Simulation summary

chalcopyrite lithium gallium telluride(110) surface (I-42d, no. 122), against: water by r2SCAN+rVV10 -> E_vac − E_VBM (semilocal DFT) 5.66 eV, CBM depth below vacuum (semi-local functional) 3.63 eV